compound	symmetry	theory	cell parameter a [Å]	cell length c [Å]	observed
Mn5Si3-type Zr5Si3	P63/mcm	LAK	8.059	5.636	a = 7.885, c = 5.558 Å (Mn5Si3 type)